Computed values

Within r²SCAN, LaRuSn in C2/m is found to have a formation energy of -0.6 eV/atom. Within r2SCAN+U+rVV10, CsNiScBr6 in P312 is found to have a nearest-neighbour Ni–Br distance of 2.57 Å, a nearest-neighbour Sc–Br distance of 2.64 Å and a nearest-neighbour Cs–Br distance of 3.56 Å. TlBiP2S7 in P21/c was studied in r2SCAN shifted to the HSE06 gap + SOC, where its refractive index at 589 nm for light polarized at 4° to a equals 2.83, its refractive index at 589 nm for light polarized along b equals 2.86 and its refractive index (589 nm, nearly ⊥ ab plane) equals 2.99. TlICl4 in Fddd was studied in r2SCAN+rVV10, where its Tl-site Vzz equals -4.60 ×10²¹ V/m², its η of the EFG at Tl equals 0.17, its I-site Vzz equals -185 ×10²¹ V/m², its η of the EFG at I equals 0.01, its unsigned quadrupole coupling constant (QCC) of I equals 3075 MHz and its highest nuclear quadrupole resonance frequency of iodine equals 923 MHz. C16H18Cl2N2OZn in P-1 was studied in r2SCAN+rVV10 shifted to the HSE06 gap, where its computed E_onset − Eg equals 0.06 eV, its threshold energy for direct absorption of 10 per micrometer equals 2.70 eV, its α_dir(589 nm) equals 0.00 per μm and its photovoltaic efficiency limit of a 0.5 μm film from direct optical transitions equals 7.7 %. ZnIn3Ga3Ge2 in P-62m was studied in r²SCAN, where its Ge 4p electron count per atom (filled states) equals 2.7 and its occupied Ge 4p band centre relative to EF equals -3.44 eV. BiMgGaS4 in Imma was studied in r²SCAN, where its me* along b equals 0.17 m₀, its electron effective mass along a equals 0.31 m₀ and its electron effective mass along c equals 0.32 m₀. Na6ZnF8 in Fm-3m was studied in HSE06, where its computed band-gap energy equals 7.4 eV. Ba6Pt2AuN in R3 was studied in r²SCAN, where its N 2p electron count per atom (filled states) equals 4.7 and its occupied N 2p band centre relative to EF equals -1.66 eV. CsUV3O11 in P2_1/c was studied in r2SCAN+rVV10, where its Cs 5p electron count per atom (filled states) equals 5.9, its band center ε_5p − E_VBM of occupied Cs states equals -5.96 eV, its U 6d electron count per atom (filled states) equals 1.6, its band center ε_6d − E_VBM of occupied U states equals -3.12 eV, its U 5f electron count per atom (filled states) equals 2.6 and its band center ε_5f − E_VBM of occupied U states equals -1.54 eV. Y3CoRh in P2_1/m was studied in r²SCAN, where its average net Bader charge per Y atom equals 1.41 e, its average net Bader charge per Co atom equals -1.47 e and its average net Bader charge per Rh atom equals -2.75 e. EuAuAs in P6_3/mmc was studied in r²SCAN, where its D(EF) equals 0.14 per eV per atom.